DFT results

crystal, symmetry, functional, B_0 [GPa], measured
L21 GaNi2Hf, -, PBEsol, 180, -
LaNbO4 (lanthanum niobate), P2/c, PBEsol, 147, LaNbO4 (C2/c): bulk modulus = 111 GPa